First-principles data

Crystal & Case & Functional & Remark & Result \\
\hline
oxygen atom at a regular site near the amorphous SiO$_{2}$/amorphous InGaZnO$_{4}$ interface, structural model 2 & 2.1 Å into the amorphous InGaZnO4 from interface 2, total charge +1, reaction: O-H → H on another O, sought towards the channel's middle & DFT (r2SCAN) & one path at one site in one model; an end point may not be fully relaxed; the reactants have a lower arrangement; not checked against measurements & forward barrier 0.62 eV; reaction energy (final less initial state) -0.97 eV \\
near-interface N-Ga3 dangling bond for Al$_{2}$O$_{3}$ on GaN(0001) & 1.0 Å into the GaN from interface 2, the N face, (000-1), of GaN against Al2O3, total charge 0, reaction: N• + H2 → N-H + H & DFT (r2SCAN) & one path at one site in one model; the start is hardly a minimum; not checked against measurements & forward barrier 0.00 eV; reaction energy (final less initial state) -0.48 eV \\
Si$_{2}$N$_{2}$O on (001)-oriented Si & Si dangling bond (backed by three Si, a centre of the Pb family) near the interface, 0.8 Å into the Si from interface 1, total charge 0, reaction: Si-H + HF → Si-F + H2 & HISS & one path at one site in one model; an end point may not be fully relaxed; more than one step, with one saddle converged; the path dips below its start; not checked against measurements & forward barrier 0.50 eV \\
oxygen vacancy near the a-Al$_{2}$O$_{3}$/a-In$_{3}$GaZn$_{2}$O$_{8}$ interface & 2.6 Å into the amorphous In3GaZn2O8 from interface 1, total charge +1, reaction: H in the O vacancy → the vacancy + H on a nearby anion & HISS & one path at one site in one model; an end point may not be fully relaxed; more than one step, with one saddle converged; not checked against measurements & forward barrier 1.59 eV \\
normal Si–Si bond in the vicinity of the Si(001)-SiO$_{2}$ interface (model no. 3) & 1.6 Å into the Si from interface 1, total charge 0, reaction: Si-Si + H2 → Si-H + H-Si & HISS & one path at one site in one model; the reactants have a lower arrangement; not checked against measurements & forward barrier 1.88 eV; reaction energy (final less initial state) -0.05 eV \\
a regular O atom near the interface of amorphous HfO2 on amorphous In3GaZn2O8 & 0.4 Å into the amorphous HfO2 from interface 1, total charge +1, reaction: O-H → H on another O, sought towards the channel's middle & HISS & one path at one site in one model; the start is hardly a minimum; not checked against measurements & forward barrier 0.01 eV; reaction energy (final less initial state) -0.42 eV \\
As dangling bond with one As, one Ga and one In back-bond near the Al$_{2}$O$_{3}$/As-terminated In$_{0.5}$Ga$_{0.5}$As(001) interface & 1.3 Å into the In0.5Ga0.5As from interface 1, the upper As-terminated (001) face of In0.5Ga0.5As against Al2O3, total charge 0, reaction: As• + H2 → As-H + H & RPBE & one path at one site in one model; the released atom ends up bonded, not free; the reactants have a lower arrangement; not checked against measurements & forward barrier 0.87 eV \\
In dangling bond with two P and one O back bonds near the interface between HfO$_{2}$ and In-terminated InP(001) & 0.9 Å into the InP from interface 2, the lower cation-terminated (001) face of InP against HfO2, total charge +1, reaction: In-H + H on an anion → bare In + H2 & hybrid DFT (HSE06) & one path at one site in one model; not checked against measurements & forward barrier 0.08 eV; reverse barrier 0.74 eV; reaction energy (final less initial state) -0.66 eV \\
Si dangling bond with two Si and one O back bonds near the Si(001)/HfSiO$_{4}$ interface & 0.7 Å into the Si from interface 1, the upper (001) face of Si against HfSiO4, total charge 0, reaction: Si• + H2 → Si-H + H & RPBE & one path at one site in one model; the released atom ends up bonded, not free; the same calculation in HSE06 missed its lab check & forward barrier 0.53 eV \\
oxygen vacancy near the a-Al$_{2}$O$_{3}$/a-InGa$_{3}$Zn$_{2}$O$_{8}$ interface & 5.2 Å into the amorphous Al2O3 from interface 1, total charge +1, reaction: H in the O vacancy → the vacancy + H on a nearby anion & DFT (r2SCAN) & one path at one site in one model; not checked against measurements & forward barrier 2.49 eV; reverse barrier 0.05 eV; reaction energy (final less initial state) 2.45 eV \\
oxygen vacancy near the a-Al$_{2}$O$_{3}$/a-InGaZn$_{4}$O$_{7}$ interface & 6.4 Å into the amorphous InGaZn4O7 from interface 1, total charge +2, reaction: H in the O vacancy + H on a nearby anion → the vacancy + H2 & DFT (r2SCAN) & one path at one site in one model; a doubtful saddle; no saddle lies above both ends; not checked against measurements & forward barrier 1.11 eV \\
carbon dangling bond with three silicon back bonds near the interface between SiO$_{2}$ and the polar surfaces of 4H-SiC & 0.8 Å into the 4H-SiC from interface 2, the C face, (000-1), of 4H-SiC against SiO2, total charge 0, reaction: C-F + H2O → C-OH + HF & r2SCAN+rVV10 & one path at one site in one model; an end point may not be fully relaxed; the reactants have a lower arrangement; not checked against measurements & forward barrier 3.72 eV; reaction energy (final less initial state) -0.08 eV \\
regular In-O bond near the interface of amorphous Al$_{2}$O$_{3}$ on bixbyite In$_{2}$O$_{3}$(001) & 0.6 Å into the bixbyite In2O3 from interface 2, total charge 0, reaction: In-O + H2 → In-H + H-O & HISS & one path at one site in one model; not checked against measurements & forward barrier 1.38 eV; reverse barrier 0.12 eV; reaction energy (final less initial state) 1.26 eV \\
dangling bond on an N atom bonded to two Al and one Ga, near SiO$_{2}$/polar-Al$_{0.25}$Ga$_{0.75}$N interfaces & 0.8 Å into the Al0.25Ga0.75N from interface 2, the N face, (000-1), of Al0.25Ga0.75N against SiO2, total charge 0, reaction: N• + H2 → N-H + H & hybrid DFT (HSE06) & one path at one site in one model; not checked against measurements & forward barrier 0.07 eV; reverse barrier 0.64 eV; reaction energy (final less initial state) -0.58 eV \\
Si$_{4}$O$_{5}$N$_{2}$ on (001)-oriented Si & Si dangling bond (backed by three Si, a model of the Pb1 centre) near the interface, 1.0 Å into the Si from interface 2, total charge 0, reaction: Si• + H2 → Si-H + H & r2SCAN+rVV10 & one path at one site in one model; the released atom ends up bonded, not free; the same calculation in HSE06 missed its lab check & forward barrier 0.94 eV; reverse barrier 0.47 eV; reaction energy (final less initial state) 0.46 eV \\
As dangling bond with two Ga and one Al back bonds near the interface between Al$_{2}$O$_{3}$ and As-terminated GaAs(001) & 1.0 Å into the GaAs from interface 2, the lower As-terminated (001) face of GaAs against Al2O3, total charge +1, reaction: among the atoms of As-H + H in a bond of the channel, a step that breaks As-Al and As-H and forms As-H and Ga-As & HISS & one path at one site in one model; a more direct path may be much lower; not checked against measurements & forward barrier 0.78 eV; reverse barrier 1.84 eV \\